rev-vdW-DF2//r2SCAN+rVV10 gives the etch step F2(g) → F (on a further Si) + F (on the site's own Si and its neighbour Ge), with the surface's Si-Ge parted (the first reaction of F2 near the Si-Si back bond of (*Ge)(*GeF)(*Si)SiF) on (2×1) Si0.5Ge0.5(100) with one fluorine atom chemisorbed on each atom of the surface dimers (at a site with one Si that starts bonded to F at 1.59, Si at 2.35, Ge at 2.39 and Ge at 2.47 Å, 1.22 nm² cell) (remark: not checked against measurements; one random arrangement of the alloy) an adsorption energy ΔE_ads of the unreacted species (more negative = more strongly bound) of -0.16 eV and a ΔE (separated reactants → product) of -6.52 eV. r2SCAN+rVV10 gives the etch step H2O2(g) → H2O (near the surface, with no covalent bond to it) + O (on the site's own Si and its neighbour Si), with the surface's Si-Si parted (the first reaction of H2O2 near the Si-O back bond of (*O)(*Si)(*SiH)SiH; O inserted in one of its back bonds) on silicon (100) surface in the 2×1 reconstruction with one hydrogen atom at each end of every dimer (1.18 nm² cell) (remark: not checked against measurements) an adsorption energy ΔE_ads of the unreacted species (more negative = more strongly bound) of -0.38 eV and a ΔE (separated reactants → product) of -5.82 eV.